Calculated properties

the reaction Al(C2H5)(CH3)* → Al(C2H5)* + CH3* on Al-terminated Al3Ti(110) was studied in r2SCAN+rVV10//rev-vdW-DF2 (remark: this method puts whole depositions too far uphill), where its reaction energy (each species adsorbed separately) equals 0.10 eV.

the reaction C2H6* → 2 CH3* on Al/Ni-terminated NiAl(110) was studied in harmonic transition-state theory on rev-vdW-DF2 (remark: this method missed its lab check on barriers; the surface itself rearranges), where its log10 of the forward rate constant in s⁻¹ (200 °C) equals -18.0, its log10 of the forward rate constant in s⁻¹ (300 °C) equals -12.9, its log10 of the forward rate constant in s⁻¹ (400 °C) equals -9.3, its log10 of the backward rate constant in s⁻¹ (300 °C, per site at unit coverages) equals -3.1 and its log10 of the reaction probability per collision from the gas (300 °C) equals -25.2.

Within ωB97X-D3(BJ), the bimolecular gas-phase addition step CH3OH + CrO2Cl2 → CrO(CH3O)(OH)Cl2 is found to have an activation entropy at 298 K and 1 bar (from separated reactants, singlet path) of -166.9 J/(mol K) and a zero-point contribution to the activation enthalpy (from separated reactants, singlet path) of -5.7 kJ/mol.

Ni at the Σ3 (112)[1-10] symmetric tilt grain boundary (coherent twin) in bcc Mo (substituting for Mo, 2.74 solute atoms per nm²) was studied in r2SCAN + Landauer transport (remark: this method missed its lab check on pure metals' clean boundaries; may not be converged), where its specific resistance added to the clean boundary's equals 0.104 fΩ m², its specific resistance equals 0.765 fΩ m², its mean electron reflection probability equals 47.8 % and its Landauer conductance per area equals 0.6255 ×10¹⁵ S/m².

An O atom (bonded to 3 In and 1 Zn; 2.46 Å from the defect) at interstitial H (charge -1; as H on metal; nearest metals In at 1.9 Å, In at 2.1 Å, Ga at 2.2 Å, Zn at 3.0 Å and Zn at 3.1 Å) in a-In–Ga–Zn–O with cation ratio In:Ga:Zn = 5:1:3 was studied in LAK on r2SCAN geometries (remark: such values missed their lab check; a learned potential made the glass; usually not the lowest form at this charge), where its quadrupole coupling C_Q of ¹⁷O equals 3.19 MHz.

A C atom (in CO; bonded to O, and to Ru of the surface) of reacted CoCp(CO)2 (split into C6H5CoO (on Ru) and CO (on Ru)) on bare Ru(0001) surface (coverage 0.99 per nm²) was studied in r2SCAN+rVV10 (remark: other products may be lower), where its bond length C-O equals 1.16 Å, its bond length C-Ru (to the surface) equals 1.86 Å and its height above the adsorbate-free surface's top heavy atom equals 2.0 Å.

Within HSE06 (relaxed in HSE06), nitrogen incorporated in place of oxygen in an amorphous oxide of In, Ga and Zn in the atomic ratio 10:1:1 (at an O site originally bonded to Zn at 2.03 Å, In at 2.13 Å, In at 2.16 Å, In at 2.37 Å) (remark: a learned potential made the glass; not checked against measurements, and a related check on crystals missed; one site in one model; includes a lasting rearrangement of the glass) is found to have a transition level below conduction band (+1/0) of 0.27 eV, a transition level above valence band (+1/-1) of 1.63 eV and a transition level above valence band (+1/0) of 1.84 eV.

Tricarbonyl(trimethylenemethane)ruthenium adsorbed on fluorine-functionalized amorphous SiO2 at a coverage of 4.1 F/nm² (1.45 nm² cell) was studied in rev-vdW-DF2//r2SCAN+rVV10 (remark: not checked against measurements; one patch of a glass that a learned potential made; the slab has a lower form), where its molecular adsorption energy (negative if bound) equals -0.58 eV.